Simulation summary

| Compound | Symmetry | Case | Functional | Remark | Result |
|---|---|---|---|---|---|
| Cu2Sb-type manganese aluminum germanide | - | - | PBEsol+DMFT | - | largest persistent d-electron local moment in the paramagnet 1.803 Bohr magnetons; largest instantaneous d-shell moment m_inst 2.487 Bohr magnetons |
| Lu2Ni2O7 | Fd-3m | - | PBEsol+DMFT | - | largest persistent d-electron local moment in the paramagnet 0.032 Bohr magnetons; largest instantaneous d-shell moment m_inst 1.202 Bohr magnetons |
| TiSi2-type RuAl2 | - | under uniaxial strain of +1.2% in the [010] direction | PBEsol+DMFT | - | largest persistent d-electron local moment in the paramagnet 0.065 Bohr magnetons; largest instantaneous d-shell moment m_inst 1.404 Bohr magnetons |
| orthorhombic Fe5Pt4Pd | Pmmm | - | PBEsol+DMFT | - | largest persistent d-electron local moment in the paramagnet 2.651 Bohr magnetons; largest instantaneous d-shell moment m_inst 2.852 Bohr magnetons |
| cubic ZrRuFeAl | F-43m | - | PBEsol+DMFT | - | largest persistent d-electron local moment in the paramagnet 0.690 Bohr magnetons; largest instantaneous d-shell moment m_inst 1.823 Bohr magnetons; ratio of the quasiparticle effective mass to the band mass 1.549 |
| monoclinic Ti2Co7 | C2/m | - | PBEsol+DMFT | - | largest persistent d-electron local moment in the paramagnet 0.595 Bohr magnetons; largest instantaneous d-shell moment m_inst 1.616 Bohr magnetons; ratio of the quasiparticle effective mass to the band mass 1.850 |
| Sr5Mn5O13 | P4/m | - | PBEsol+DMFT | not the ground state | largest persistent d-electron local moment in the paramagnet 3.837 Bohr magnetons; largest instantaneous d-shell moment m_inst 3.938 Bohr magnetons |
| rhombohedral Pd3In2Sn3 | R-3m | - | PBEsol+DMFT | - | largest persistent d-electron local moment in the paramagnet 0.013 Bohr magnetons; largest instantaneous d-shell moment m_inst 0.657 Bohr magnetons; ratio of the quasiparticle effective mass to the band mass 1.009 |
| tetragonal Hf2VW3 | P4/mmm | lattice parameters set to Ta2VW3 values | PBEsol+DMFT | - | largest persistent d-electron local moment in the paramagnet 0.193 Bohr magnetons; largest instantaneous d-shell moment m_inst 1.769 Bohr magnetons; ratio of the quasiparticle effective mass to the band mass 1.042 |
| orthorhombic Ti3Pt3Ge2Si | Imm2 | - | PBEsol+DMFT | - | largest persistent d-electron local moment in the paramagnet 0.042 Bohr magnetons; largest instantaneous d-shell moment m_inst 1.574 Bohr magnetons |
| monoclinic SrMnCl4 | P2/m | - | PBEsol+DMFT | - | largest persistent d-electron local moment in the paramagnet 4.883 Bohr magnetons; largest instantaneous d-shell moment m_inst 4.895 Bohr magnetons |
| Cu2STe | I-42d | - | PBEsol+DMFT | - | largest persistent d-electron local moment in the paramagnet 0.007 Bohr magnetons; largest instantaneous d-shell moment m_inst 0.322 Bohr magnetons; ratio of the quasiparticle effective mass to the band mass 1.002 |